Calculated properties

At the RPBE//rev-vdW-DF2 level, the reaction SiH2Cl2* → SiH2Cl* + Cl* on Co/Si-terminated CoSi(100) precovered with 8.5 Cl per nm² (surface cell area 1.17 nm²) (remark: the surface itself rearranges; the layer rearranges into a higher form than its reference, and a lower one may exist) shows an E<sub>a</sub>,rev (from separately adsorbed products) of 1.20 eV.